Computed values

r2SCAN+U gives AuVF<sub>7</sub> (space group P1) a crystal density of 4.68 g cm⁻³.

DFT-r2SCAN gives ZrReTc (space group Imma) a crystal density of 12.08 g cm⁻³, an E<sub>coh</sub> of 6.85 eV/atom and a density of states at the Fermi level of 1.07 per eV per atom.